Calculated properties

Compound & Theory & Remark & Result \\
\hline
Au(111) grown on SrAg₅(0001) & r2SCAN+rVV10 & - & W_sep 2.34 J/m^2; shortest film–substrate distance 2.83 Å; contact potential difference Φ(Au) − Φ(SrAg₅) 1.65 eV \\
LaSeF(10-10) grown on Si₃Ge(210) [diamond structure (310)], fit 2 & r2SCAN+rVV10 & - & W_sep 0.553 J/m^2; shortest film–substrate distance 1.70 Å; interfacial dipole -1.39 eV \\
Sr₂NBr(10-14) grown on CuInSe₂(110) & r2SCAN+rVV10 & - & W_sep 0.770 J/m^2; shortest film–substrate distance 2.13 Å; interfacial dipole -1.49 eV \\
MnPS₃(001) grown on 4H SiC(0001)B, fit 2 & r2SCAN+rVV10 & - & W_sep 0.531 J/m^2; shortest film–substrate distance 2.37 Å; interfacial dipole -0.756 eV \\
Sn(101) grown on AuSn(10-10), fit 2 & r2SCAN+rVV10 & - & W_sep 1.04 J/m^2; shortest film–substrate distance 2.85 Å; contact potential difference Φ(Sn) − Φ(AuSn) 0.00926 eV \\
SiGe(110) grown on NaInS₂(10-14), fit 2 & r2SCAN+rVV10 & - & W_sep 0.732 J/m^2; shortest film–substrate distance 2.23 Å; interfacial dipole 1.58 eV \\
I4/mmm Pt2Si(100) on P63/mmc Ru(10-10), fit 4 & r2SCAN+rVV10 & - & W_sep 4.26 J/m^2; shortest film–substrate distance 2.40 Å; contact potential difference Φ(Pt₂Si) − Φ(Ru) 0.423 eV \\
Pt(100) grown on MgGeO₃(110) & r2SCAN+rVV10 & this method failed a lab check: work of separation & W_sep 1.03 J/m^2 \\
InGaO₃(0001) grown on Nd₂O₃(01-11), fit 2 & r2SCAN+rVV10 & - & W_sep 1.28 J/m^2; shortest film–substrate distance 1.82 Å; interfacial dipole -0.121 eV \\
Pm-3m TiTc(100) on I4/mmm ZrAl3(001) & r2SCAN+rVV10 & - & W_sep 4.66 J/m^2; shortest film–substrate distance 2.38 Å; contact potential difference Φ(TiTc) − Φ(ZrAl₃) -0.159 eV \\
CoGa(110) grown on NbFeSb(110), fit 2 & r2SCAN+rVV10 & this method failed a lab check: work of separation & W_sep 3.30 J/m^2 \\
Cr(110) on Ti-ended PbTiO3(100) (tetragonal perovskite structure) & r2SCAN+rVV10 & this method failed a lab check: a work of adhesion's change between two substrates & W_sep 1.91 J/m^2; work of adhesion (capped at twice the metal surface energy) 1.91 J/m^2; contact angle 113 degrees \\
F-43m GaP(110) on Fm-3m BaF2(110), fit 3 & r2SCAN+rVV10 & - & W_sep 0.437 J/m^2; shortest film–substrate distance 1.93 Å; interfacial dipole 2.26 eV \\
R3m GeTe(11-20) on Fd-3m MgSc2S4(110) & r2SCAN+rVV10 & - & W_sep 0.575 J/m^2; shortest film–substrate distance 2.45 Å; interfacial dipole 0.254 eV \\
SrMg(110) grown on SrTl(110) & r2SCAN+rVV10 & - & W_sep 1.22 J/m^2; shortest film–substrate distance 3.42 Å; contact potential difference Φ(SrMg) − Φ(SrTl) -0.211 eV \\
Bi₂OS₂(001) grown on BaH₂(001), fit 2 & r2SCAN+rVV10 & - & W_sep 0.455 J/m^2; shortest film–substrate distance 2.66 Å; interfacial dipole 1.23 eV \\